Simulation summary

| Compound | Symmetry | Case | Method | Remark | Ionisation energy [eV] |
|---|---|---|---|---|---|
| Ga₂O₃ | - | (100)-oriented film, about 12 Å thick | PBEsol | - | 7.1 |
| BiSbSeTe₂ | R3m, rhombohedral | nanosheet, 1 layer | r2SCAN+rVV10 | doubtful | 5.7 |
| Sc2In3AlN6 | C2/m | (010) surface, 14.4 Å film | PBEsol | - | 3.9 |
| CaI₂ | Pnnm, orthorhombic | (001)-oriented surface, 9.1 Å film | r2SCAN | - | 6.5 |
| ScInGa₂O₆ | P3̄m1, trigonal | (101̄0)-oriented surface, 8.6 Å film | PBE+rVV10L | - | 6.4 |
| Ga4AlP5 | Imm2 | (100) surface, 7.8 Å film | HSE06@PBE | - | 5.9 |
| Y2ScNbO7 | Cm | (010) surface, 14.4 Å film | PBE | - | 5.5 |
| MoSeTe | P6₃mc, hexagonal | nanosheet, 3 layers | rev-vdW-DF2 | doubtful | 5.7 |
| WMo2S6 | Cm | sheet, 2 layers | PBE+D3(BJ) | doubtful | 5.3 |
| Cu₃In₂AlO₆ | C2/m, monoclinic | (010)-oriented surface, 4.8 Å film | PBE | - | 4.3 |
| Ga₂CO | P3m1, trigonal | (112̄0)-oriented surface, 6.7 Å film | r2SCAN | - | 5.3 |
| HfSiO4 | I41/amd | (110) surface, 7.0 Å film | PBE | - | 7.8 |
| Cd3Zn2S3Se2 | R3m | (11-20) surface, 4.0 Å film | PBEsol | - | 5.9 |
| GeSe | - | nanosheet | MS2 | - | 4.3 |
| InGaAlAs₃ | - | (101̄0)-oriented film, about 7 Å thick (on the ordered crystal's own axes), with P for the outermost As | LDA | - | 5.5 |
| Pb₂Be₂MgS₅ | C2/m, monoclinic | (100)-oriented surface, 12.9 Å film | PBEsol | - | 5.4 |